{"formula": "reaction Ru(dmbd)(CO)3(g) + 5 O3(g) → Ru(s) + 9 CO2(g) + 5 H2(g)", "case": "dmbd: 2,3-dimethylbutadiene", "xc": "optB88-vdW//rev-vdW-DF2", "remark": "this method missed its lab check, putting depositions too far uphill", "electronic energy of reaction [eV]": -36.61, "Gibbs free energy of reaction at 200 °C and 1 bar partial pressure of each gas [eV]": -41.86, "Gibbs free energy of reaction at 300 °C and 1 bar partial pressure of each gas [eV]": -42.81, "Gibbs free energy of reaction at 400 °C and 1 bar partial pressure of each gas [eV]": -43.76}